Simulation summary

According to DFT-LDA, CoAl3 in Pm-3m has a lattice constant a of 3.729 Å, a density of 4.479 g/cm³, a mean distance to the nearest neighbour of 2.637 Å and a shortest distance between two atoms of 2.637 Å.
According to GGA-PBE, ordered Cd0.8Zn0.2Te in Imm2 has an energy of formation of -0.5 eV per atom.